r2SCAN run on CsZnAgS2 in Cmme, No. 67 finished: heat of formation = -0.9 eV/atom
r2SCAN+rVV10 run on NbW2Ge2Si4 in Fmm2, No. 42, point defect Hf_Nb, site fraction 1/4 (remark: doubtful: it includes the strain energy of another functional's geometry) finished: substitution energy E_sub = 0.2 eV
PBEsol+DMFT run on Ti2V2GaS8 in Imm2, Zr substituting for Ti, 1 in 4 finished: largest long-lived d-shell local moment in the paramagnetic state = 1.044 Bohr magnetons, largest unscreened (instantaneous) d-shell local moment = 2.024 Bohr magnetons
PBEsol run on SrCuMnSe3 in P2_1/m, No. 11 finished: density of electronic states g(E) within roughly 0.4 eV on either side of the Fermi level = 0.395 states/eV per atom, electron spin polarization in an energy window around E_F = 76.61 %, maximum local spin moment = 3.695 Bohr magnetons
r2SCAN run on Ag2HgGeS2Se2 in Fmm2, No. 42, (1 1 0) face, 8.6 Å slab finished: E_surf = 0.5 J/m^2
LDA run on MgIn2GeO6 in R3, neutral Mg vacancy, 40-atom cell, from the pure elements (remark: doubtful: it includes the strain energy of another functional's geometry) finished: E_form = 9.4 eV
HSE06 run on AuO in I4_1/a, No. 88, point defect S_O, site fraction 1/16 finished: substitution energy E_sub = 0.1 eV
PBEsol run on Ir3Rh in Pm-3m, No. 221 finished: mean atomic volume = 14 Å3/atom
r2SCAN run on BaAg2GeS4 in I222, (001) surface, 11.9 Å film finished: theoretical band gap = 1.6 eV; vs lab value: bulk BaAg2GeS4 (tetragonal, I-42m): band gap = 2.12 eV
BEEF-vdW run on Ca5Bi3 in P6_3/mcm, No. 193, point defect Cd_Bi, site fraction 1/12 finished: density of electronic states g(E) within roughly 0.4 eV on either side of the Fermi level = 0.372 states/eV per atom
HSE06 run on Ti3AuAl2 in Cmmm, No. 65, (0 1 0) face, 17.6 Å slab finished: density of electronic states g(E) within roughly 0.2 eV on either side of the Fermi level = 0.666 states/eV per atom
HISS run on Zr3InB in Pm-3m, C substituting for B, 12.5% C finished: density of electronic states g(E) within roughly 0.4 eV on either side of the Fermi level = 0.404 states/eV per atom